Simulation summary

With HSE06+rVV10 on r2SCAN+rVV10 geometries, we obtain for one Al adatom on free-standing monolayer 1T-PtSe₂ with one Pt vacancy (remark: the same calculation in r2SCAN+rVV10 missed its lab check; a much deeper state that heals the lattice may be missing; a lower state that displaces an atom of the sheet isn't counted) a binding energy (at its deepest site, against the free atom, positive if bound) of 4.68 eV and an energy relative to an adatom on the pristine sheet (at its deepest site) of -2.86 eV. Calculations on single Sn atom on suspended graphene with a hexavacancy (one C6 ring missing) whose 6 rim atoms are each saturated with one H with r2SCAN+rVV10 (remark: this method missed its lab check) yield a binding energy (at its deepest site, against the free atom, positive if bound) of 1.29 eV, an energy relative to the free atom (at the transition state for passing through) of 0.44 eV, an energy relative to bulk Sn (at its deepest site) of 2.10 eV, an energy relative to bulk Sn (at the transition state for passing through) of 3.83 eV, an energy relative to an adatom on the pristine sheet (at its deepest site) of -0.83 eV and an energy relative to an adatom on the pristine sheet (at the transition state for passing through) of 0.90 eV. With RPBE on rescaled r2SCAN geometries, we obtain for the W-P pair (W on Cu's site and P on Cu's site) in Cu (space group Fm-3m) (108-site supercell, 4.45 Å apart, on lattice sites 4.37 Å apart, sharing 2 host neighbours) (remark: the same calculation in r2SCAN missed its lab check on indium's pairs in Cu and Ag) a binding energy (positive if they attract) of 0.086 eV. With r2SCAN+rVV10, we obtain for isolated Ru atom on a suspended pristine 1T-SnS₂ monolayer (remark: this method missed its lab check; may not be converged) a binding energy (at its deepest site, against the free atom, positive if bound) of 4.72 eV, an energy relative to the free atom (at the transition state for passing through) of -2.90 eV, an energy relative to bulk Ru (at its deepest site) of 1.95 eV and an energy relative to bulk Ru (at the transition state for passing through) of 3.77 eV. With RPBE on rescaled r2SCAN geometries, we obtain for the Si_Al-H_i pair in Al (aluminum) (space group Fm3̄m) (supercell of 108 sites, pair distance 2.25 Å, 4 shared host neighbours, H with 5 neighbouring Al) (remark: not checked against measurements; takes r2SCAN's k-mesh correction, which is too large for this functional) a binding energy (positive if they attract) of -0.161 eV. With rev-vdW-DF2 on r2SCAN+rVV10 geometries, we obtain for Al single atom + V_Se(top) in free-standing 1H-WSe₂ monolayer (remark: the same calculation in r2SCAN+rVV10 missed its lab check) a binding energy (at its deepest site, against the free atom, positive if bound) of 2.41 eV, an energy relative to the free atom (at the transition state for passing through) of 0.76 eV, an energy relative to an adatom on the pristine sheet (at its deepest site) of -1.52 eV and an energy relative to an adatom on the pristine sheet (at the transition state for passing through) of 1.65 eV. Calculations on Ni single atom + V_S(top) in free-standing 1H-MoS₂ monolayer with RPBE on r2SCAN+rVV10 geometries (remark: the same calculation in r2SCAN+rVV10 missed its lab check) yield a binding energy (at its deepest site, against the free atom, positive if bound) of 3.56 eV, an energy relative to the free atom (at the transition state for passing through) of 0.74 eV, an energy relative to an adatom on the pristine sheet (at its deepest site) of -0.91 eV and an energy relative to an adatom on the pristine sheet (at the transition state for passing through) of 3.39 eV. Calculations on a single Mo atom on unsupported pristine monolayer hexagonal BN at 4% equibiaxial tensile strain with r2SCAN+rVV10 (remark: this method missed its lab check) yield a binding energy (at its deepest site, against the free atom, positive if bound) of 0.27 eV, an energy relative to the free atom (at the transition state for passing through) of 4.40 eV, an energy relative to bulk Mo (at its deepest site) of 5.72 eV and an energy relative to bulk Mo (at the transition state for passing through) of 10.39 eV. With HSE06+rVV10 on r2SCAN+rVV10 geometries, we obtain for lone gold atom on a free-standing one-layer 1T-SnS₂ membrane with two S vacancies, one in each face and as near each other as possible (remark: the same calculation in r2SCAN+rVV10 missed its lab check) a binding energy (at its deepest site, against the free atom, positive if bound) of 2.58 eV, an energy relative to the free atom (at the transition state for passing through) of -1.89 eV, an energy relative to an adatom on the pristine sheet (at its deepest site) of -0.91 eV and an energy relative to an adatom on the pristine sheet (at the transition state for passing through) of -0.22 eV. With HSE06+rVV10 on r2SCAN+rVV10 geometries, we obtain for one Li atom on free-standing pristine graphene sheet under 4% biaxial tension (remark: the same calculation in r2SCAN+rVV10 missed its lab check) a binding energy (at its deepest site, against the free atom, positive if bound) of 1.69 eV and an energy relative to the free atom (at the transition state for passing through) of 4.13 eV. With r2SCAN+rVV10, we obtain for one cobalt atom on free-standing graphene with a six-atom hole (one ring) whose 6 rim atoms are replaced by nitrogen (remark: this method missed its lab check) a binding energy (at its deepest site, against the free atom, positive if bound) of 4.40 eV, an energy relative to bulk Co (at its deepest site) of 0.50 eV and an energy relative to an adatom on the pristine sheet (at its deepest site) of -3.57 eV. With RPBE on r2SCAN+rVV10 geometries, we obtain for isolated Al atom on defective free-standing ML InSe (one V_Se, upper face) (remark: the same calculation in r2SCAN+rVV10 missed its lab check; a lower state that displaces an atom of the sheet isn't counted) a binding energy (at its deepest site, against the free atom, positive if bound) of 1.72 eV and an energy relative to an adatom on the pristine sheet (at its deepest site) of -0.82 eV. Calculations on one Fe atom on free-standing graphene with a six-atom hole (one ring) whose 6 rim atoms are replaced by O with RPBE on r2SCAN+rVV10 geometries (remark: the same calculation in r2SCAN+rVV10 missed its lab check) yield a binding energy (at its deepest site, against the free atom, positive if bound) of 0.53 eV and an energy relative to an adatom on the pristine sheet (at its deepest site) of -0.55 eV. With r2SCAN+rVV10, we obtain for Ca single atom + V_Se(top) in free-standing 1H-MoSe₂ monolayer (remark: this method missed its lab check) a binding energy (at its deepest site, against the free atom, positive if bound) of 4.05 eV, an energy relative to the free atom (at the transition state for passing through) of 1.61 eV, an energy relative to bulk Ca (at its deepest site) of -1.82 eV and an energy relative to bulk Ca (at the transition state for passing through) of 3.84 eV. Calculations on one Ag atom on free-standing monolayer 1H-WS2 with one W vacancy with HSE06+rVV10 on r2SCAN+rVV10 geometries (remark: the same calculation in r2SCAN+rVV10 missed its lab check) yield a binding energy (at its deepest site, against the free atom, positive if bound) of 3.54 eV, an energy relative to the free atom (at the transition state for passing through) of -3.53 eV, an energy relative to an adatom on the pristine sheet (at its deepest site) of -2.97 eV and an energy relative to an adatom on the pristine sheet (at the transition state for passing through) of -2.96 eV. Calculations on Na on free-standing 1L h-BN with a single-ring hexavacancy with RPBE on r2SCAN+rVV10 geometries (remark: the same calculation in r2SCAN+rVV10 missed its lab check) yield a binding energy (at its deepest site, against the free atom, positive if bound) of 2.81 eV and an energy relative to an adatom on the pristine sheet (at its deepest site) of -2.83 eV. Calculations on Ti single atom on defective free-standing 1H-MoS₂ monolayer with a seven-atom vacancy (1 Mo + its 6 S neighbours) with r2SCAN+rVV10 (remark: this method missed its lab check; the empty opening is metastable) yield a binding energy (at its deepest site, against the free atom, positive if bound) of 6.88 eV, an energy relative to bulk Ti (at its deepest site) of -2.00 eV and an energy relative to an adatom on the pristine sheet (at its deepest site) of -4.43 eV. With HSE06+rVV10 on r2SCAN+rVV10 geometries, we obtain for lone palladium atom on a free-standing one-layer 1T-PtSe₂ membrane with one missing Se atom in the top face (remark: the same calculation in r2SCAN+rVV10 missed its lab check) a binding energy (at its deepest site, against the free atom, positive if bound) of 4.32 eV, an energy relative to the free atom (at the transition state for passing through) of -1.12 eV, an energy relative to an adatom on the pristine sheet (at its deepest site) of -2.12 eV and an energy relative to an adatom on the pristine sheet (at the transition state for passing through) of 1.09 eV. With rev-vdW-DF2 on r2SCAN+rVV10 geometries, we obtain for isolated Ca atom on a suspended pristine 1T-HfSe₂ monolayer (remark: the same calculation in r2SCAN+rVV10 missed its lab check; may not be converged) a binding energy (at its deepest site, against the free atom, positive if bound) of 3.23 eV and an energy relative to the free atom (at the transition state for passing through) of 0.71 eV. Calculations on Ga adatom on free-standing 1H-WSe₂ monolayer with a W monovacancy with HSE06+rVV10 on r2SCAN+rVV10 geometries (remark: the same calculation in r2SCAN+rVV10 missed its lab check) yield a binding energy (at its deepest site, against the free atom, positive if bound) of 5.52 eV and an energy relative to an adatom on the pristine sheet (at its deepest site) of -4.62 eV. Calculations on Ti adatom on free-standing 1H-MoSe₂ monolayer with a MoSe_3 vacancy cut from the upper face, one Mo removed with three of its Se neighbours with RPBE on r2SCAN+rVV10 geometries (remark: the same calculation in r2SCAN+rVV10 missed its lab check) yield a binding energy (at its deepest site, against the free atom, positive if bound) of 6.37 eV, an energy relative to the free atom (at the transition state for passing through) of -5.23 eV, an energy relative to an adatom on the pristine sheet (at its deepest site) of -4.78 eV and an energy relative to an adatom on the pristine sheet (at the transition state for passing through) of -3.63 eV. With r2SCAN+rVV10, we obtain for one Mo atom on free-standing monolayer graphene with three missing atoms forming a trivacancy (remark: this method missed its lab check) a binding energy (at its deepest site, against the free atom, positive if bound) of 7.75 eV, an energy relative to bulk Mo (at its deepest site) of -1.76 eV and an energy relative to an adatom on the pristine sheet (at its deepest site) of -7.46 eV. Calculations on Pt adatom on free-standing 1H-phase MoS₂ monolayer under 6% biaxial tension with a top-face and a bottom-face S vacancy placed as close as possible with r2SCAN+rVV10 (remark: this method missed its lab check) yield a binding energy (at its deepest site, against the free atom, positive if bound) of 7.27 eV, an energy relative to the free atom (at the transition state for passing through) of -7.26 eV, an energy relative to bulk Pt (at its deepest site) of -1.16 eV and an energy relative to bulk Pt (at the transition state for passing through) of -1.15 eV. Calculations on one Sn atom on free-standing monolayer 1T-ZrS2 with one S vacancy in the upper face with RPBE on r2SCAN+rVV10 geometries (remark: the same calculation in r2SCAN+rVV10 missed its lab check) yield a binding energy (at its deepest site, against the free atom, positive if bound) of 2.38 eV, an energy relative to the free atom (at the transition state for passing through) of 0.86 eV, an energy relative to an adatom on the pristine sheet (at its deepest site) of -0.29 eV and an energy relative to an adatom on the pristine sheet (at the transition state for passing through) of 2.95 eV.